rev-vdW-DF2 run on reaction CN* → C* + N* on Si-terminated C49-TiSi2(021) (axes a < c < b) finished: r(C···N) of the scissile bond in the transition structure = 1.97 Å, magnitude of the TS imaginary frequency with the slab atoms held fixed = 494 1/cm, net charge on the adsorbate at the saddle point (Bader partitioning) = -3.41 e, ZPE(TS) − ZPE(reactant state) = -0.06 eV
optB88-vdW//rev-vdW-DF2 run on W(110) with adsorbed WO2Br (remark: the same calculation in rev-vdW-DF2 missed its lab check on binding energies) finished: harmonic Gibbs free energy of adsorption at 10 Pa and 200 °C = -3.82 eV, harmonic Gibbs free energy of adsorption at 10 Pa and 300 °C = -3.51 eV, harmonic Gibbs free energy of adsorption at 10 Pa and 400 °C = -3.22 eV
harmonic transition-state theory on optB88-vdW//rev-vdW-DF2 run on SiF2CH3* → SiFCH3* + F* on the Si-terminated TaSi2(10-12) surface (remark: the same calculation in rev-vdW-DF2 missed its lab check on barriers; the saddle has no imaginary mode on a rigid slab; a lower minimum than the products' lies just after the saddle) finished: log10(k_rev/s⁻¹) at 300 °C, per site at unit coverages = 13.1
DD-PBE0 run on N on O's site in amorphous In-Ga-Zn oxide (In:Ga:Zn = 3:1:1), at an O site originally bonded to Zn at 2.07 Å, In at 2.12 Å, In at 2.16 Å, In at 2.22 Å (remark: a learned potential made the glass; not checked against measurements, and a related check on crystals missed; one site in one model) finished: ΔE for filling V_O with ½N2 (q = 0 → -1, E_F = E_CBM, negative if favorable) = -0.27 eV, ΔE for filling V_O with ½N2 (q = +2 → -1, E_F = E_CBM, negative if favorable) = -0.98 eV
CCSD(T)//ωB97X-D3(BJ) run on the gas-phase dissociative electron attachment e⁻ + TaHCl3 → TaHCl2 + Cl⁻ (remark: not checked against measurements) finished: thermodynamic threshold (T = 0 K) = 1.01 eV
HSE06 ΔSCF on r²SCAN+rVV10 geometries run on gaseous benzaldehyde, C atom (bonded to H, O and C), single molecule in vacuum finished: C 1s photoelectron peak position on a vacuum-referenced binding-energy scale calibrated with one experimental line = 293.25 eV, ΔE_B(C 1s) relative to C bound to 4 H in CH4(g) = 2.41 eV
r²SCAN+rVV10 run on Si(100)-(2×1), with one H on each dimer atom, etch step (*Ge)2(*GeH)SiF + HF(g) + H2O(g) → (*Ge)(*GeH)SiF2 + *GeH + H2O(g) (HF breaking the Si-Ge back bond, with H2O as the proton's relay; Ge in place of three of the site's Si neighbours), 1.18 nm² cell finished: ZPE correction to the coadsorption energy of the two reactant molecules before reaction = 0.18 eV, ZPVE correction to ΔE_rxn (separated products relative to separated reactants) = 0.01 eV
HSE06 run on alpha-Al2O3 in R-3c, La replacing Al, charge +1, spin 1/2, about C1 symmetry, nucleus: La with 10 O at 2.14 to 3.05 Å, part of the defect, 4.12 Å from the atom with the most spin (remark: the isotropic part lacks core polarization) finished: A_iso(¹³⁹La) = 42.7 MHz, anisotropic ¹³⁹La hyperfine coupling constant b (A∥ = a + 2b) = 51.7 MHz
PBE0-D3(BJ) run on the gas-phase reaction Ti(iPr)4 → Ti(iPr)3 + iPr finished: bond dissociation energy at 298 K (as an enthalpy) = 228.1 kJ/mol, entropy of reaction, ΔS_rxn (T = 298 K, P = 1 bar) = 192 J/(mol K)
LAK on r²SCAN geometries run on a-In–Ga–Zn–O with cation ratio In:Ga:Zn = 4:1:1, In atom (neighbours O at 2.13, 2.13, 2.18, 2.21 and 2.23 Å; H at 1.86 Å; nearest metal Ga at 3.13 Å; 1.86 Å from the defect) at an O vacancy holding one H (charge -1; as H on metal; the missing O was bonded to 3 In and 1 Ga; nearest metals In at 1.6 Å, In at 1.7 Å, In at 2.5 Å, In at 3.3 Å and In at 3.4 Å) (remark: such values missed their lab check, which had only other elements; a learned potential made the glass; it may ionize in a larger cell; metals trap two of the electrons, and in HSE06 such forms are almost never as stable as charge +1; the sign means little, as η is near 1) finished: C_Q(¹¹⁵In) = -115 MHz, asymmetry parameter of the nuclear quadrupole interaction = 0.90
r²SCAN+rVV10 run on amorphous Si3N4 with 4.3 NH2 and 4.3 NH per nm², reaction [C2F3O2]* + Ru(tmm)(CO)3 → [C2F3O2]Ru(tmm)(CO)2* + CO (Ru(tmm)(CO)3 = tricarbonyl(trimethylenemethane)ruthenium) at a full inhibitor layer of CF3COOH (bound by CF3COOH + NH2* → C2O2F3* + NH3; 3.4 per nm²), less one molecule per cell,, 1.16 nm² cell (remark: not checked against measurements; an unconfirmed saddle; its edge-sharing tetrahedra may be unusually reactive; one patch of a glass that a learned potential made; the slab has a lower form) finished: energy of the transition state with respect to the separated reactants = 1.13 eV, E_a from the adsorbed state = 1.90 eV
transition-state theory on ωB97M-V//r²SCAN+rVV10 run on amorphous TiO2 with 4.1 OH/nm², reaction O-H* + MoOF4 → O-MoOF3* + HF, 1.46 nm² supercell, gas pressure 10 Pa (remark: r2SCAN+rVV10 missed its lab check on sticking probabilities; one patch of a glass that a learned potential made) finished: Arrhenius E_a of the reaction from the adsorbed state at 250 °C = 0.65 eV, log10 of the forward rate constant from the adsorbed state (s⁻¹) at 250 °C = 6.4, log10(k_rev/s⁻¹) at 250 °C = 10.9, log10 γ (γ = reaction probability per collision) at 250 °C = 0.0
B2GP-PLYP-D3(BJ)//ωB97X-D3(BJ) run on appearance of H⁺ from gaseous RhH(OAc)2 under electron impact (co-products: Rh(OAc)2 + 2 e⁻) (remark: not checked against measurements) finished: thermodynamic threshold (T = 0 K) = 16.14 eV
PBEsol (partly with r²SCAN force constants) + T-matrix and Boltzmann transport run on zinc-blende GaP, Ta replacing Ga, neutral charge state, spin moment 2 μ_B, defect density 1×10²⁰ cm⁻³ (remark: the same calculation in r2SCAN missed its lab check; leaves out scattering by the defect's spin or reorientation; from a small supercell, whose images affect the defect strongly) finished: phonon thermal conductivity k_ph at 300 K for a Casimir length of 20 nm = 5.99 W/(m K), phonon thermal conductivity k_ph at 300 K for a Casimir length of 100 nm = 11.8 W/(m K), phonon thermal conductivity k_ph at 300 K for a Casimir length of 1000 nm = 20.5 W/(m K)
harmonic transition-state theory on RPBE//rev-vdW-DF2 run on H loss from cyclo[CCCH2CCHCHCHCH]* to the surface, giving cyclo[CCCH2CCCHCHCH]* + H*, on Al/Ir-terminated IrAl(110) finished: log₁₀ of the forward rate constant k_f (s⁻¹) at 200 °C = 6.0, log₁₀ of the forward rate constant k_f (s⁻¹) at 300 °C = 7.3, log₁₀ of the forward rate constant k_f (s⁻¹) at 400 °C = 8.3, log10(k_rev/s⁻¹) at 300 °C, per site at unit coverages = 2.5
ωB97M-V//ωB97X-D3(BJ) run on gas-phase dissociative electron attachment e⁻ + InMe2(NSi2H6) → InMe(NSi2H6) + CH3⁻ (remark: not checked against measurements) finished: thermodynamic threshold (T = 0 K) = 2.70 eV
HISS run on alpha-quartz SiO2 in P3221, Os replacing Si, total magnetization (μB): 2 for q = +2, 1 for q = +1 (remark: the spin is unsure; such values missed their lab check) finished: Franck–Condon relaxation energy in charge state +2 after a vertical transition from charge state +1 = 1.33 eV, HR factor, q = +2, starting at the q = +1 geometry = 42, effective phonon energy at charge +2, +2/+1 configuration coordinate = 25 meV, Franck–Condon relaxation energy in charge state +1 after a vertical transition from charge state +2 = 1.44 eV, HR factor, q = +1, starting at the q = +2 geometry = 38, effective phonon energy at charge +1, +2/+1 configuration coordinate = 32 meV
a collision-limit estimate on ωB97M(2)//PBE0-D3(BJ) run on gas-phase reaction GaHMe2 → GaMe2 + H (remark: not checked against measurements) finished: upper-bound log10 k(p→∞) at 200 °C, with k in s⁻¹ = -20.8, upper-bound log10 k(p→∞) at 300 °C, with k in s⁻¹ = -14.2, upper-bound log10 k(p→∞) at 400 °C, with k in s⁻¹ = -9.6
ωB97M-V/SMD//B3LYP-D4 run on Hf–N bond cleavage in Hf(OH)3-NHHf(OH)3 (a cluster model of an oxidized hafnium nitride surface) by OH⁻ in aqueous solution, hydrolytic pathway, 1 M etchant, 3 added explicit waters (remark: this method missed its lab check; includes the metal's uptake of water; the metal may hold too few waters; forms with a further bridge, which can be much lower, were left out) finished: electronic energy of the pre-reaction complex with respect to the separated reactants = -281.6 kJ/mol, ΔE‡ for Hf–N cleavage relative to separated reactants = -223.6 kJ/mol, electronic energy of the product complex relative to the isolated reactants = -300.6 kJ/mol
ωB97M-V//ωB97X-D3(BJ) run on gas-phase electron-impact dissociative ionization e + SnFI3 → SnFI2⁺ + I + 2e (remark: not checked against measurements) finished: thermodynamic threshold (T = 0 K) = 10.46 eV
PBE0-D3(BJ) run on gaseous [MoEt4]2 (remark: a ground state's spin is unsure) finished: d_Mo-C (central atom-ligand bond) = 2.097 Å, IAO atomic charge at the Mo centre = 1.09 e, Bader charge of the central Mo atom = 1.54 e, r(M···M) between the two central atoms = 4.711 Å
r²SCAN + defect scattering theory run on Mo in Im-3m, off-center N on Mo's site finished: dρ_0/dc (c → 0) = 8.05 μΩ cm per at.%
r²SCAN+rVV10 run on monolayer h-BN, reaction MoCl5 → MoCl4* + Cl* (dissociative adsorption), calculated in a cell of 1.35 square nanometers (remark: not checked against measurements) finished: E(pre-reaction complex) − E(surface) − E(gas-phase reactant) = -0.51 eV
r²SCAN-D4//ωB97X-D3(BJ) run on gaseous GaH2Br, name: bromodihydridogallium (remark: not checked against measurements) finished: IE_ad = 10.14 eV, E(neutral) − E(anion) with both at the neutral equilibrium geometry = 0.44 eV, EA_adiab = 0.93 eV, anion VDE = 1.87 eV